First-principles data

bare W(110), bis(ethylcyclopentadienyl)ruthenium adsorbed on a full inhibitor layer of acetylacetone (enol) (bound by Hacac → C5H7O2* + ½ H2; 2.7 per nm²), less one molecule per cell,, 1.48 nm² cell | r2SCAN+rVV10 (remark: not checked against measurements) | adsorption energy for molecular (undissociated) adsorption, negative if favourable: -1.58 eV
the reactant complex of the gas-phase ligand exchange HfF4 + Zn(C2H5)2 → Hf(C2H5)F3 + Zn(C2H5)F, singlet | PW6B95-D3(BJ)//ωB97X-D3(BJ) (remark: not checked against measurements) | ΔH(298 K) relative to separated reactants: -30.6 kJ mol⁻¹
Al3Zr4 in P6/mmm, No. 191, Zr_Al | RPBE + dilute-defect thermodynamics (remark: not checked against measurements) | effective defect formation energy in the stoichiometric compound at low temperature: 1.39 eV
surface step CoCl2* + SiI3* → CoCl* + SiClI3* on the Co/Si-terminated (100) face of CoSi | rev-vdW-DF2 (remark: this method missed its lab check; only an estimate, as no saddle converged; further bonds break past the saddle) | activation energy relative to the separately adsorbed reactants: 0.68 eV
HI* → H* + I* on Al/Ir-terminated IrAl(110) | rev-vdW-DF2 (remark: this method missed its lab check; the saddle is mainly another motion than the bond's breaking) | forward activation barrier from the adsorbed reactant: 0.01 eV | apparent activation energy relative to the gas-phase reactant: -0.61 eV
amorphous SiO2 with 4.1 OH groups/nm², O atom (in C4H11O3Si; bonded to C and Si) of the adsorbed product of the step O-Si(OEt)3* + H2O → O-Si(OH)(OEt)2* + EtOH (earlier: Si(OEt)4 binds at O-H and loses OEt as EtOH), adsorbate coverage of 0.69 per nm² | HSE06 ΔSCF on r2SCAN+rVV10 geometries (remark: its lab check passed, but had no case like this; one small patch, and a learned potential made the glass; the surface is metastable, as it has a lower form; the product may have lower forms) | O 1s XPS binding energy referred to the vacuum level of the surface before adsorption and calibrated to a single measured peak: 537.80 eV | O 1s chemical shift referenced to the substrate's own O 1s line: -0.37 eV
O vacancy near the interface of SiO2 on Si0.75Ge0.25(001) strained to Si, distance to interface 2 = 2.1 Å, in a-SiO2, Si coordination number 2 | r²SCAN (remark: one site in one model; one charge is only metastable; the same calculation in HSE06 missed its lab check) | thermodynamic charge transition level ε(+2/+1) referenced to the Si0.75Ge0.25 valence band maximum: -0.97 eV | thermodynamic charge transition level ε(+2/0) referenced to the Si0.75Ge0.25 valence band maximum: -1.74 eV | thermodynamic charge transition level ε(+1/0) referenced to the Si0.75Ge0.25 valence band maximum: -2.50 eV
wurtzite Al0.75Sc0.25N with Lu on 4.17% of the cation sites, stress-free, one quasi-random Al34Sc12Lu2N48 cell | r2SCAN+rVV10 | CN_eff(N): 3.8 | mean bond length around N: 1.938 Å
AlSb, In_Al, N_defect = 1E+20 cm-3, zero defect charge | HSE06 (partly with r2SCAN force constants) + T-matrix and Boltzmann transport (remark: the same calculation in r2SCAN missed its lab check) | mode-averaged phonon-defect scattering rate at 0.5 THz with only the interatomic force constants (IFCs) perturbed: 0.0024 ns⁻¹ | mode-averaged phonon-defect scattering rate at 1 THz with only the interatomic force constants (IFCs) perturbed: 0.058 ns⁻¹ | mode-averaged phonon-defect scattering rate at 1.5 THz with only the interatomic force constants (IFCs) perturbed: 1.4 ns⁻¹ | mode-averaged phonon-defect scattering rate at 2 THz with only the interatomic force constants (IFCs) perturbed: 15 ns⁻¹ | mode-averaged phonon-defect scattering rate at 3 THz with only the interatomic force constants (IFCs) perturbed: 8.7 ns⁻¹
the reactant complex of the gas-phase protolysis ZnCl2 + N2H4 → Zn(NH2NH)Cl + HCl, singlet | ωB97X-D3(BJ) | Zn–Cl separation for the bond that undergoes scission in the reaction: 2.15 Å | MBO(Zn–Cl) for the bond broken during the reaction: 0.96 | H–N separation for the bond that undergoes scission in the reaction: 1.02 Å | MBO(H–N) for the bond broken during the reaction: 0.97 | Zn–N distance (bond formed in the reaction): 2.12 Å | MBO of the Zn–N bond that forms in the reaction: 0.45
GaN in P63mc, wurtzite structure, in shear on (10-10) along [0001], other stresses relaxed | RPBE (remark: not checked against measurements; in r2SCAN an instability sets in before the peak; the crystal gives way abruptly) | critical engineering shear strain at the stress peak: 32.4 %
gas-phase dissociative electron attachment e⁻ + SiI(NMe2) → SiI⁻ + NMe2 | ωB97M-V//ωB97X-D3(BJ) (remark: not checked against measurements) | 0 K thermochemical limit for the reaction: 2.54 eV
Pd2Si in P-62m, randomly placed Pd atoms on Si sites, 3.2 per 100 lattice sites, or 10% of the Si sites, atoms at rest, averaged over directions | r2SCAN + Kubo-Greenwood on PBEsol geometries (remark: not checked against measurements; part may come from the host's own distortion; many defects may have changed form on relaxing) | ρ_0: 72.7 μΩ·cm | specific residual resistivity of the defects ρ_0/c: 23 μΩ cm per % of sites
a 3-atom Ir cluster on monolayer 1T-PtSe2, unreacted with the surface | rev-vdW-DF2 (remark: the same calculation in r2SCAN+rVV10 missed its lab check; rests on an intact structure that is metastable against reacting with the surface; the flat form isn't level) | energy of the heaped or upright form less the flat-lying form: -0.09 eV
SiH3Cl over Ru(0001) partly covered by a (2×2) O adlayer of one-quarter monolayer in hcp threefold hollows, coverage 0.99 per nm², reacted: split into SiHCl (on O and Ru) and 2 × H (on Ru), 2 Si-H bonds opened | RPBE (remark: not checked against measurements; other products may be lower) | adsorption energy with surface reaction, referenced to the gas-phase molecule (exothermic negative): -1.55 eV
Cl-covered Si(001)-2×1, reaction H2(g) + Cl* → H* + HCl(g) (exchange with a surface group; the two bonds swap partners) at a surface Ge atom next to Ge, 2.36 nm² cell | transition-state theory on RPBE//r2SCAN+rVV10 (remark: not checked against measurements) | log10 of the reaction rate per free site in s⁻¹ from the gas at 1 Torr and 400 °C: -12.5 | log10 of the reaction rate per free site in s⁻¹ from the gas at 1 Torr and 600 °C: -8.7 | log10 of the reaction rate per free site in s⁻¹ from the gas at 1 Torr and 800 °C: -6.2 | log10 of the reaction rate per free site in s⁻¹ from the gas at 1 Torr and 1000 °C: -4.6
the gas-phase reaction LaFCl2 → LaCl2 + F | ωB97M-V//PBE0-D3(BJ) (remark: not checked against measurements) | bond dissociation energy at 298 K (as an enthalpy): 672.8 kJ mol⁻¹ | free energy change ΔG for the reaction at 298 K, 1 bar: 637 kJ mol⁻¹ | free energy change ΔG for the reaction at 500 K, 1 bar: 611 kJ mol⁻¹ | free energy change ΔG for the reaction at 700 K, 1 bar: 585 kJ mol⁻¹
Te-doped tetragonal Hf0.5Zr0.5O2 (P42/nmc) with 3.12% of the cation sites substituted, stress-free, Zr16Hf15TeO64 SQS supercell, one configuration | GGA-PBEsol (remark: the same calculation in r2SCAN+rVV10 missed its lab check; functionals disagree widely) | orientationally averaged static dielectric constant, clamped cell: 64.7 | lowest principal static dielectric constant at constant strain: 20.4 | intermediate principal static dielectric constant at constant strain: 85.3 | largest principal static dielectric constant at fixed strain: 88.6
AlCl4 adsorbed on Al/Rh-terminated RhAl(110) | rev-vdW-DF2 (remark: some starts fell apart, so it may be short-lived) | shortest adsorbate-to-substrate Cl–Rh bond distance: 2.57 Å | shortest adsorbate-to-substrate Cl–Al bond distance: 2.65 Å | r_max(Al–Cl), adsorbate-internal bonds: 2.19 Å
Ta(110) under 3% of biaxial compression | GGA-PBEsol | work function Φ: 4.97 eV
amorphous mixed oxide of indium, gallium and zinc in the atomic proportions 2:1:1, O atom (bonded to 3 In; 3.28 Å from the defect) at an O vacancy (charge 0; the missing O was bonded to 3 In; nearest metals In at 1.7 Å, In at 1.9 Å, In at 2.3 Å, In at 3.1 Å and Ga at 3.3 Å) | LAK on r2SCAN geometries (remark: such values missed their lab check; a learned potential made the glass) | ¹⁷O quadrupole coupling C_Q (eQV_zz/h): 3.28 MHz
clean monoclinic HfO2(-111) slab, Si atom (in SiH3; bonded to 3 H, and to O of the surface) of reacted SiH4 (split into SiH3 (on O) and H (on Hf)), adsorbate coverage of 0.76 per nm² | HSE06 ΔSCF on r2SCAN+rVV10 geometries (remark: not checked against measurements; other products may be lower) | Si 2p3/2 core-level shift with respect to Si bound to 4 H atoms in gaseous SiH4: -1.22 eV
amorphous mixed oxide of indium, gallium and zinc in the atomic proportions 1:1:2, O atom (bonded to 2 Ga and 1 Zn; 3.37 Å from the defect) at an O vacancy (charge +2; the missing O was bonded to 2 Ga and 1 Zn; nearest metals Zn at 1.9 Å, Ga at 2.2 Å, Zn at 2.5 Å, Zn at 2.6 Å and Ga at 2.9 Å) | r²SCAN (remark: not checked against measurements; a learned potential made the glass; includes a lasting rearrangement of the glass; without the cell's charged background, about 0.2 eV higher per unit of positive charge; with the core hole its sign may differ) | O 1s binding energy shift without final-state effects, relative to the O average in the defect-free film: 0.27 eV | O 1s BE shift (initial state only, same atom, defective minus pristine): -0.24 eV
breakup of the free Ag(NH3)⁺ cation into a neutral Ag atom and the fragment ion NH3⁺ | ωB97M-V//ωB97X-D3(BJ) (remark: not checked against measurements) | D(0 K): 4.70 eV